Calculated properties

compound  case  theory  remark  adsorption energy E_ads prior to reaction, with negative values for exothermic adsorption [eV]  reaction energy relative to the separated reactants [eV]
amorphous SiO₂ containing 1.4 free OH per nm²  ligand transfer O* + GeF4 → O-GeF3* + F*, which hands F to a top Si atom (originally bonded to 4 O), 1.45 nm² surface cell  ωB97M-V//r2SCAN+rVV10 with a CCSD(T) cluster correction  not checked against measurements; one patch of a glass that a learned potential made; the site is in a strained three-membered ring; the surface is metastable, as it has a lower form  -0.53  -2.08